Simulation summary

When a Zn atom (neighbours O at 1.90, 2.01 and 2.17 Å; H at 1.63 Å; nearest metal Zn at 2.62 Å; 1.63 Å from the defect) at an O vacancy holding two H (charge 0; as two H on metals; the missing O was bonded to 1 Ga and 3 Zn; nearest metals Ga at 1.6 Å, Zn at 2.1 Å, Zn at 2.2 Å, Zn at 3.0 Å and Zn at 3.5 Å) in amorphous Ga-Zn oxide (Ga:Zn = 1:5) is calculated with HSE06 ΔSCF on r2SCAN geometries (remark: not checked against measurements; a learned potential made the glass; includes a lasting rearrangement of the glass), the core-level Zn 2p binding-energy shift (relative to its element's mean in the defect-free film) is -0.18 eV.
When Zn substituting for Ga next to Ge substituting for Ga in wurtzite GaN (charge 0, atom: Zn with 4 N at 2.00 to 2.07 Å, part of the defect) is calculated with HSE06 ΔSCF on r2SCAN geometries (remark: such values missed their lab check, which had only other elements), the core-level Zn 2p binding-energy shift (relative to Zn on Ga's site at charge -1) is 0.51 eV.
When a Zn atom (neighbours O at 1.86, 1.93, 2.05 and 2.08 Å; nearest metal In at 2.84 Å; 2.71 Å from the defect) at an O vacancy (charge +2; the missing O was bonded to 2 Ga and 2 Zn; nearest metals Ga at 1.7 Å, Zn at 2.1 Å, Ga at 2.5 Å, Zn at 2.7 Å and Ga at 3.1 Å) in low-density a-InGaZnO<sub>4</sub> (ρ = 4.75 g/cm³) is calculated with LAK ΔSCF on r2SCAN geometries (remark: not checked against measurements; a learned potential made the glass; includes a lasting rearrangement of the glass; without the cell's charged background, about 0.2 eV higher per unit of positive charge), the core-level Zn 2p binding-energy shift (relative to its element's mean in the defect-free film) is 0.28 eV.
When a Zn atom (neighbours O at 1.92, 1.94 and 2.14 Å; H at 1.62 Å; nearest metal Zn at 2.66 Å; 1.62 Å from the defect) at interstitial H (charge -1; as H on metal; nearest metals Zn at 1.6 Å, Zn at 1.9 Å, Zn at 2.1 Å, Zn at 3.0 Å and Zn at 3.1 Å) in a-InZnO (In:Zn = 1:5) is calculated with r2SCAN ΔSCF (remark: not checked against measurements; a learned potential made the glass; usually not the lowest form at this charge; without the cell's charged background, about 0.2 eV higher per unit of positive charge), the core-level Zn 2p binding-energy shift (relative to its element's mean in the defect-free film) is 0.21 eV.